Computed values

At the r2SCAN on r2SCAN+rVV10 geometries level, a surface Si atom (bonded to 3 N, and to F of the adsorbate; 0.4 Å below the adsorbate-free surface's top heavy atom) beside intact adsorbed CF4 on bare β-Si3N4(0001) (coverage 0.67 per nm²) (remark: the surface is metastable, as it has a lower form; at best metastable, as a reacted form is lower) shows a ground-state q<sub>Bader</sub>(Si) of 3.02 e and a Bader charge of Si with the core hole (hole charge included) of 2.91 e.
According to PBEsol on HSE06 geometries, Sr on Hf's site next to Zr on Hf's site in monoclinic HfO2 in P21/c (charge -1, spin 1/2, about C1 symmetry, nucleus: Hf with 7 O at 2.04 to 2.21 Å, 3.09 Å from the atom with the most spin) (remark: the isotropic part lacks core polarization) has an isotropic hyperfine coupling constant of ¹⁷⁷Hf of -6.64 MHz and an axial part (A∥ − A<sub>iso</sub>)/2 of the ¹⁷⁷Hf hyperfine tensor of -0.25 MHz.
According to G0W0@ωB97X-D3(BJ)//ωB97X-D3(BJ), gaseous AlCl3(SMe2) (name: trichloro(dimethyl sulfide)aluminium) (remark: not checked against measurements) has a binding energy of occupied level 14, counted from the highest, with levels of like energy grouped of 21.2 eV, a binding energy of occupied level 15, counted from the highest, with levels of like energy grouped of 24.2 eV, a binding energy of occupied level 16, counted from the highest, with levels of like energy grouped of 24.5 eV and a binding energy of occupied level 17, counted from the highest, with levels of like energy grouped of 26.6 eV.
At the r2SCAN ΔSCF level, a Zn atom (neighbours O at 1.92, 1.98 and 1.99 Å; H at 1.63 Å; nearest metal In at 3.15 Å; 1.63 Å from the defect) at interstitial H (charge -1; as H on metal; nearest metals Zn at 1.6 Å, In at 1.9 Å, In at 2.3 Å, Zn at 3.0 Å and Zn at 3.5 Å) in amorphous In-Ga-Zn-O (In:Ga:Zn = 3:1:1) (remark: not checked against measurements; a learned potential made the glass; usually not the lowest form at this charge; without the cell's charged background, about 0.2 eV higher per unit of positive charge) shows a ΔBE(Zn 2p) relative to the Zn mean in the defect-free film of 0.13 eV.